Simulation summary

[HSE06] Sc4As2Se3 (C2/m, #12), +1.5% strain applied along the [010] axis: longest distance from As to its first shell of neighbours = 2.665 Å, mean transverse strain = -0.338 %
[HSE06] AlAsSSe3 (P1): longest distance from As to its first shell of neighbours = 2.332 Å
[r2SCAN] BaGeAs2O8 (C2/m, #12), (001) plane strained biaxially by -0.8%: longest distance from As to its first shell of neighbours = 1.714 Å, strain normal to the (001) plane = 0.440 %
[HSE06] Ag3AsS4 (Pmn21), at 1 GPa: longest distance from As to its first shell of neighbours = 2.184 Å, change in volume = -1.996 %
[r2SCAN] MoAs2 (C2/m, #12), (001) plane strained biaxially by +1.2%: longest distance from As to its first shell of neighbours = 2.979 Å, strain normal to the (001) plane = -0.728 %
[r2SCAN] La4AsPTe2 (Pmm2), -3% biaxial strain in the (001) plane: longest distance from As to its first shell of neighbours = 3.071 Å, strain normal to the (001) plane = 2.444 %
[HSE06] Rb2SrCaAsP (Pm, #6), +3% strain applied along the [100] axis: longest distance from As to its first shell of neighbours = 3.516 Å, mean transverse strain = -0.873 %
[r2SCAN] Sr3Ga2As4 (C2/m), +1% uniaxial strain along [010]: longest distance from As to its first shell of neighbours = 2.650 Å, mean transverse strain = -0.004 %
[r2SCAN] Ga4Al4P5As3 (Pmm2, #25): longest distance from As to its first shell of neighbours = 2.441 Å
[r2SCAN] WAs2 (Cmc21, #36): longest distance from As to its first shell of neighbours = 2.615 Å
[r2SCAN] In2Ga3As5 (Imm2), +3% biaxial strain in the (001) plane: longest distance from As to its first shell of neighbours = 2.669 Å, strain normal to the (001) plane = -2.961 %
[r2SCAN] W2Mo2P5As3 (Cm, #8), pressurized to 1.5 GPa: longest distance from As to its first shell of neighbours = 2.604 Å, change in volume = -0.841 %
[r2SCAN] MnP-type MoAs, +1.5% strain applied along the [010] axis: longest distance from As to its first shell of neighbours = 2.986 Å, mean transverse strain = -0.399 %
[r2SCAN] In3GaAs2Sb2 (Pmm2, #25), -1% strain applied along the [010] axis: longest distance from As to its first shell of neighbours = 2.665 Å, mean transverse strain = 0.267 %
[PBEsol] Al2PAs (Pmn21): longest distance from As to its first shell of neighbours = 2.468 Å
[r2SCAN] In4GaAs3Sb2 (Imm2), +0.75% biaxial strain in the (010) plane: longest distance from As to its first shell of neighbours = 2.914 Å, strain normal to the (010) plane = -0.356 %